First-principles data

NbW2Mo (space group Immm) was studied in MS0, where its DOS within ~0.2 eV of E_F equals 0.416 states/eV per atom and its ⟨v_F⟩ equals 7.789 10⁵ m/s. Al3Cu2Ta3 (space group No. 156) was studied in DFT-r2SCAN, where its DOS within ~0.2 eV of E_F equals 0.382 states/eV per atom. Within HISS, the (10-10) facet of PdHfSi (space group No. 189) (18.9 Å film) is found to have a DOS within ~0.2 eV of E_F of 0.224 states/eV per atom. Within DFT-HSE06, the (10-10) surface of Ti2CuAl3 (space group P63/mmc) (13.3 Å film) is found to have a DOS within ~0.2 eV of E_F of 0.347 states/eV per atom, a spin polarization near E_F of -34.78 % and a maximum spin magnetic moment on a single atom of 1.113 μB.